First-principles data

With HLE17, we obtain for Pt2Ga (space group P63/mmc) a N(E) within ~0.2 eV of E_F of 0.216 states/eV per atom. With TM, we obtain for TiW2Te6 (space group P-6m2, #187) a N(E) within ~0.2 eV of E_F of 0.230 states/eV per atom. Calculations on V2Se3Te (space group R3m) (on the lattice of Mo2Se3Te) with rVV10 yield a N(E) within ~0.2 eV of E_F of 0.368 states/eV per atom, a spin polarisation of the electronic states near the Fermi level of -61.61 % and a largest on-site spin moment of 0.950 μ_B. Calculations on CaCoNiSi2 (space group P42/mmc) with v2-sregTM yield a N(E) within ~0.2 eV of E_F of 0.714 states/eV per atom.